Simulation summary

the gas-phase dissociative ionization e⁻ + SiF2(OSiMe3) → SiF2⁺ + OSiMe3 + 2 e⁻ by r2SCAN-D4//ωB97X-D3(BJ) (remark: not checked against measurements) => thermochemical onset at 0 K 14.30 eV
the gas-phase ion-pair formation e⁻ + NiI(NH2) → NiI⁺ + NH2⁻ + e⁻ by B2GP-PLYP-D3(BJ)//ωB97X-D3(BJ) (remark: not checked against measurements; a ground state's spin is unsure; an electronic state is unsure) => thermochemical onset at 0 K 10.96 eV
the gas-phase dissociative ionization e⁻ + InBr3(thf) → InBr3 + THF⁺ + 2 e⁻, thf: tetrahydrofuran by PBE0-D3(BJ)//ωB97X-D3(BJ) (remark: not checked against measurements) => thermochemical onset at 0 K 10.09 eV
dissociative electron ionisation of an isolated LuH molecule (products: Lu, H⁺, 2 e⁻) by B2GP-PLYP-D3(BJ)//ωB97X-D3(BJ) (remark: not checked against measurements; includes a large, rough spin-orbit shift; an atom's spin-orbit lowering may be too small) => thermochemical onset at 0 K 16.65 eV
gas-phase dissociative electron attachment e⁻ + Zr(NH2)2(NMe2) → Zr(NH2)2 + NMe2⁻ by PBE0-D3(BJ)//ωB97X-D3(BJ) (remark: not checked against measurements; a ground state's spin is unsure) => thermochemical onset at 0 K 3.55 eV
e + YO(OH) → OH + YO+ + 2e (dissociative ionization, gas phase) by ωB97M-V//ωB97X-D3(BJ) (remark: not checked against measurements) => thermochemical onset at 0 K 10.65 eV
electron-attachment-induced fragmentation of gaseous Mo(OH) into OH⁻ and a neutral molybdenum atom by PBE0-D3(BJ)//ωB97X-D3(BJ) (remark: not checked against measurements) => thermochemical onset at 0 K 1.89 eV
TaF5⁻ + CO⁺ ion-pair channel of gas-phase TaF5(CO) under electron impact by r2SCAN-D4//ωB97X-D3(BJ) (remark: not checked against measurements) => thermochemical onset at 0 K 13.21 eV
gas-phase dissociative ionization e⁻ + MoCl3(PMe3)2 → MoCl2(PMe3)2 + Cl⁺ + 2 e⁻ by PBE0-D3(BJ)//ωB97X-D3(BJ) (remark: not checked against measurements; a ground state's spin is unsure) => thermochemical onset at 0 K 16.62 eV
polar dissociation of an isolated HfH2Cl molecule to HfHCl⁺ and H⁻ by electron impact by PBE0-D3(BJ)//ωB97X-D3(BJ) (remark: not checked against measurements) => thermochemical onset at 0 K 9.65 eV
gas-phase dissociative electron attachment e⁻ + SiF3(StBu) → SiF3⁻ + StBu by B2GP-PLYP-D3(BJ)//ωB97X-D3(BJ) (remark: not checked against measurements) => thermochemical onset at 0 K 1.70 eV
GaH3⁻ + AsH3⁺ ion-pair channel of gas-phase GaH3(AsH3) under electron impact by ωB97M-V//ωB97X-D3(BJ) (remark: not checked against measurements) => thermochemical onset at 0 K 9.80 eV
gas-phase electron-impact dissociative ionization FeOBr + e⁻ → O⁺ + FeBr + 2e⁻ by PBE0-D3(BJ)//ωB97X-D3(BJ) (remark: not checked against measurements; a ground state's spin is unsure) => thermochemical onset at 0 K 18.29 eV
gas-phase dissociative ionization e⁻ + FeCpCl → FeCp + Cl⁺ + 2 e⁻ by ωB97M-V//ωB97X-D3(BJ) (remark: not checked against measurements; a ground state's spin is unsure) => thermochemical onset at 0 K 17.90 eV
the gas-phase dissociative electron attachment e⁻ + CF3CH2 → CF3 + CH2⁻, parent molecule: 2,2,2-trifluoroethyl radical by r2SCAN-D4//ωB97X-D3(BJ) (remark: not checked against measurements) => thermochemical onset at 0 K 3.83 eV
gas-phase dissociative ionization e⁻ + TiMeF3 → TiMeF2 + F⁺ + 2 e⁻ by CCSD(T)//ωB97X-D3(BJ) (remark: not checked against measurements) => thermochemical onset at 0 K 23.43 eV